Calculated properties

lithium barium phosphate in P31c / DFT-r2SCAN / electronic permittivity: 2.70 / ionic permittivity: 5.85 / refractive index: 1.64 / birefringence: 0.019 / reflectance below the gap: 0.059 / electronic polarisability: 8.49 Å³ per formula unit
GaAgGeSe4 in I-4 / r2SCAN and r2SCAN+rVV10 / electronic permittivity: 7.26 / ionic permittivity: 2.60 / refractive index: 2.69 / birefringence: 0.021 / reflectance below the gap: 0.210 / electronic polarisability: 28.7 Å³ per formula unit
AgScCr2O8·2H2O in P-1 / DFT-HSE06 / electronic permittivity: 3.64 / refractive index: 1.91 / birefringence: 0.129 / reflectance below the gap: 0.097 / electronic polarisability: 22.4 Å³ per formula unit
HfSr2O4 in P42/ncm / DFT-r2SCAN / electronic permittivity: 3.76 / ionic permittivity: 16.3 / refractive index: 1.94 / birefringence: 0.001 / reflectance below the gap: 0.102 / electronic polarisability: 12.2 Å³ per formula unit
Cu2NiO4 in C2/c / r2SCAN+U and HSE06 / electronic permittivity: 8.63 / ionic permittivity: 4.38 / refractive index: 2.94 / birefringence: 0.667 / reflectance below the gap: 0.242 / electronic polarisability: 11.6 Å³ per formula unit
ZrCr2O8 in Pmn21 / DFT-HSE06 / electronic permittivity: 3.45 / refractive index: 1.86 / birefringence: 0.107 / reflectance below the gap: 0.090 / electronic polarisability: 20.5 Å³ per formula unit
silver aluminum sulfide in Pna21 / DFT-r2SCAN / electronic permittivity: 5.22 / ionic permittivity: 2.38 / refractive index: 2.29 / birefringence: 0.054 / reflectance below the gap: 0.153 / electronic polarisability: 11.9 Å³ per formula unit [expt.: AgAlS2 (chalcopyrite, I-42d): refractive index 2.3]
K2PdC2 in P-3m1 / DFT-HSE06 / electronic permittivity: 4.27 / refractive index: 2.07 / birefringence: 0.688 / reflectance below the gap: 0.121 / electronic polarisability: 14.8 Å³ per formula unit
barite-type calcium sulfate / DFT-HSE06 / electronic permittivity: 2.65 / refractive index: 1.63 / birefringence: 0.020 / reflectance below the gap: 0.057 / electronic polarisability: 5.99 Å³ per formula unit [expt.: CaSO4 (CaSO4 II (anhydrite), Cmcm): refractive index 1.587 (average over directions); CaSO4 (anhydrite, Cmcm): electronic permittivity 2.5 (polycrystal, at optical frequencies), size of the birefringence 0.044 (at 589 nm)]
Tb2TiO5 in Pnma / DFT-r2SCAN / electronic permittivity: 4.17 / ionic permittivity: 10.7 / refractive index: 2.04 / birefringence: 0.037 / reflectance below the gap: 0.117 / electronic polarisability: 13.3 Å³ per formula unit
ScTlSe2 in R-3m / DFT-HSE06 / electronic permittivity: 8.39 / refractive index: 2.90 / birefringence: 0.193 / reflectance below the gap: 0.237 / electronic polarisability: 17.4 Å³ per formula unit
MnZnTeO6 in P-31c / r2SCAN+U and HSE06 / electronic permittivity: 4.73 / ionic permittivity: 9.11 / refractive index: 2.18 / birefringence: 0.355 / reflectance below the gap: 0.137 / electronic polarisability: 12.8 Å³ per formula unit